Calculated properties

| Crystal | Space group | Theory | Absorption of a small sphere in water (400 to 700 nm) [μm²/μm³] | Absorption of a small sphere in water (700 to 1350 nm) [μm²/μm³] |
|---|---|---|---|---|
| Co₂MgSi | P4/mmm, No. 123 | r²SCAN | 19 | 4.9 |
| BiSn₄ | R3̄m, No. 166 | r2SCAN+rVV10 | 5.2 | 1.3 |
| NiYZn₃ | P2₁/m, No. 11 | r²SCAN | 23 | 3.9 |
| B₂CaCo₂ | Fddd, No. 70 | r²SCAN | 19 | 4.8 |